DFT results

- FeCd6 (space group #63): LAK optical reflectance for 589 nm light 67.47 %, refractive index at 589 nm 2.896, absorption index k at 589 nm 4.520, refractive index at 193 nm 0.355, absorption index k at 193 nm 1.663
- W2HfTiSi2Ge6 (space group C2): mBEEF optical reflectance for 589 nm light 53.19 %, refractive index at 589 nm 4.416, absorption index k at 589 nm 2.899, refractive index at 193 nm 1.719, absorption index k at 193 nm 3.453
- Ti3Ru2NiGa2Al (space group Amm2): PBEsol optical reflectance for 589 nm light 57.50 %, refractive index at 589 nm 3.572, absorption index k at 589 nm 3.566, refractive index at 193 nm 1.239, absorption index k at 193 nm 2.069
- Sc2Pd3PtZn3 (space group #8): PBEsol optical reflectance for 589 nm light 55.61 %, refractive index at 589 nm 2.552, absorption index k at 589 nm 3.222, refractive index at 193 nm 1.376, absorption index k at 193 nm 2.232
- Ti3O4 (space group #69): r2SCAN optical reflectance for 589 nm light 80.89 %, refractive index at 589 nm 0.608, refractive index at 193 nm 2.176
- RuAl2 (space group I4/mmm), Bi substituting for Al, 1 in 18: r2SCAN optical reflectance for 589 nm light 42.02 %, refractive index at 589 nm 4.479, absorption index k at 589 nm 0.941, refractive index at 193 nm 2.303, absorption index k at 193 nm 2.731
- Cu5Sn (space group R32): PBEsol optical reflectance for 589 nm light 65.75 %, refractive index at 589 nm 1.655, absorption index k at 193 nm 1.883
- ordered Mg0.125Zn0.875O (space group #119), Al_{Zn} defect (site 2 of 2), 1 in 14: PBEsol optical reflectance for 589 nm light 6.233 %, refractive index at 589 nm 1.665, absorption index k at 589 nm 0.027, refractive index at 193 nm 2.020, absorption index k at 193 nm 0.566
- Sc3CuZn2CdSi2 (space group #38): PBEsol optical reflectance for 589 nm light 55.66 %, refractive index at 589 nm 3.780, absorption index k at 589 nm 3.355, refractive index at 193 nm 1.107, absorption index k at 193 nm 2.445
- CoAg3Al4 (space group C222): LDA optical reflectance for 589 nm light 67.94 %, refractive index at 589 nm 2.865, absorption index k at 589 nm 4.561, refractive index at 193 nm 0.921, absorption index k at 193 nm 1.816
- ZrTiN2H2 (space group P4mm): r2SCAN optical reflectance for 589 nm light 32.18 %, absorption index k at 589 nm 0.566, refractive index at 193 nm 2.604, absorption index k at 193 nm 1.426
- Sr2MgH6 (space group #164): PBEsol optical reflectance for 589 nm light 17.18 %, refractive index at 589 nm 2.416, absorption index k at 589 nm 0.000, refractive index at 193 nm 1.608, absorption index k at 193 nm 1.599
- Co3Ni3GeSi5 (space group Pmm2): PBEsol optical reflectance for 589 nm light 48.36 %, refractive index at 589 nm 3.764, absorption index k at 589 nm 2.542, refractive index at 193 nm 1.913, absorption index k at 193 nm 2.800
- HfCo2Ni2Ga3 (space group #115): PBEsol optical reflectance for 589 nm light 48.56 %, refractive index at 589 nm 3.412, absorption index k at 589 nm 2.658, refractive index at 193 nm 1.725, absorption index k at 193 nm 2.367
- Sc2NiPtCu2Sn2 (space group #115): r2SCAN (remark: doubtful) optical reflectance for 589 nm light 56.09 %, refractive index at 589 nm 2.824
- BeHg4Te5 (space group #8): r2SCAN optical reflectance for 589 nm light 38.15 %, refractive index at 589 nm 3.603, absorption index k at 589 nm 1.454, refractive index at 193 nm 1.514, absorption index k at 193 nm 2.199
- Ti3MoGe8 (space group #6): r2SCAN optical reflectance for 589 nm light 47.77 %, refractive index at 589 nm 3.981, absorption index k at 589 nm 2.383, refractive index at 193 nm 1.343, absorption index k at 193 nm 2.957
- Ti2Cu3NiAl2 (space group #224): PBEsol optical reflectance for 589 nm light 43.28 %, refractive index at 589 nm 3.202, absorption index k at 589 nm 2.219, refractive index at 193 nm 1.376, absorption index k at 193 nm 2.432
- C15 ZrMo2 (space group #227), Zr_{Mo}× defect, 24-atom cell: MS-PBEl optical reflectance for 589 nm light 65.17 %, refractive index at 589 nm 4.037, absorption index k at 589 nm 4.582, refractive index at 193 nm 1.094, absorption index k at 193 nm 2.853
- Ca2CdSbBr3 (space group P4/mmm): SCAN optical reflectance for 589 nm light 20.33 %, refractive index at 589 nm 2.520, absorption index k at 589 nm 0.512, refractive index at 193 nm 1.793, absorption index k at 193 nm 1.239
- Ta2TiNb3Pt2 (space group #5): MS2 optical reflectance for 589 nm light 66.49 %, refractive index at 589 nm 3.928, absorption index k at 589 nm 4.754, refractive index at 193 nm 1.664, absorption index k at 193 nm 2.728
- BaIrO3 (space group P63mc): PBEsol optical reflectance for 589 nm light 14.90 %, refractive index at 589 nm 2.257, absorption index k at 589 nm 0.030, refractive index at 193 nm 2.106
- ordered ZrSe0.5S0.5 (space group #7): optB88-vdW optical reflectance for 589 nm light 47.68 %, refractive index at 589 nm 3.157, absorption index k at 589 nm 2.618
- ordered Ag2Sn0.5Si0.5STe2 (space group #8): PBEsol optical reflectance for 589 nm light 34.40 %, refractive index at 589 nm 3.523, absorption index k at 589 nm 1.012, refractive index at 193 nm 1.591, absorption index k at 193 nm 1.849